Within SOGGA, SrRh3Sn2 (P6mm) (remark: doubtful) is found to have an electronic density of states near the Fermi level (within about 0.2 eV) of 0.457 states/eV per atom. rhombohedral ordered Ge<sub>1.5</sub>Sn<sub>1.5</sub>C (#160) was studied in r2SCAN, where its electronic density of states near the Fermi level (within about 0.2 eV) equals 0.181 states/eV per atom. hexagonal Hf<sub>2</sub>SiC (#194) (on the lattice of Hf2SiN) was studied in LDA, where its electronic density of states near the Fermi level (within about 0.2 eV) equals 0.278 states/eV per atom. orthorhombic Au<sub>2</sub>Nb (#71) was studied in PBEsol, where its electronic density of states near the Fermi level (within about 0.2 eV) equals 0.569 states/eV per atom, its mean carrier speed at the Fermi energy equals 3.843 10⁵ m/s, its arithmetic mean of the Voigt and Reuss shear moduli equals 64.66 GPa, its Young's modulus E in the Hill approximation equals 175.3 GPa, its direction-averaged Drude plasma frequency equals 4.441 eV and its orientationally averaged ρλ figure of merit equals 15.15 10⁻¹⁶ Ω m². Within r2SCAN+SOC, tetragonal Ta<sub>2</sub>BaP<sub>2</sub> (#139) is found to have an electronic density of states near the Fermi level (within about 0.2 eV) of 0.408 states/eV per atom. rhombohedral Co<sub>3</sub>RuSc<sub>2</sub> (#166) was studied in SCAN+rVV10, where its electronic density of states near the Fermi level (within about 0.2 eV) equals 0.756 states/eV per atom, its electron spin polarization in an energy window around E<sub>F</sub> equals -26.46 % and its largest local spin magnetic moment μ<sub>spin</sub> equals 1.523 Bohr magnetons. Within r2SCAN, ScTa5 (Cmmm) is found to have an electronic density of states near the Fermi level (within about 0.2 eV) of 1.373 states/eV per atom, a direction-averaged Drude plasma frequency of 4.934 eV and an orientationally averaged ρλ figure of merit of 7.962 10⁻¹⁶ Ω m². tetragonal YMg<sub>2</sub>Sr (#123) was studied in r2SCAN, where its electronic density of states near the Fermi level (within about 0.2 eV) equals 0.952 states/eV per atom, its mean carrier speed at the Fermi energy equals 3.145 10⁵ m/s, its direction-averaged Drude plasma frequency equals 3.413 eV, its Drude plasma frequency for light polarized in the basal plane equals 3.796 eV, its unscreened plasma frequency along c equals 2.474 eV and its orientationally averaged ρλ figure of merit equals 15.86 10⁻¹⁶ Ω m². quaternary Heusler SnNiCoMn (#216) was studied in WC, where its electronic density of states near the Fermi level (within about 0.2 eV) equals 0.884 states/eV per atom, its mean carrier speed at the Fermi energy equals 3.187 10⁵ m/s, its electron spin polarization in an energy window around E<sub>F</sub> equals -45.97 % and its largest local spin magnetic moment μ<sub>spin</sub> equals 3.250 Bohr magnetons. tetragonal AuNiSr<sub>4</sub> (#123) was studied in PBEsol+SOC, where its electronic density of states near the Fermi level (within about 0.2 eV) equals 0.637 states/eV per atom. Within PBEsol, rhombohedral ordered Si<sub>0.5</sub>Ge<sub>0.3</sub>Sn<sub>0.2</sub> (#160) (at 1 GPa) is found to have an electronic density of states near the Fermi level (within about 0.2 eV) of 0.082 states/eV per atom. TaPdGe (P-62m) was studied in PBEsol, where its electronic density of states near the Fermi level (within about 0.2 eV) equals 0.787 states/eV per atom.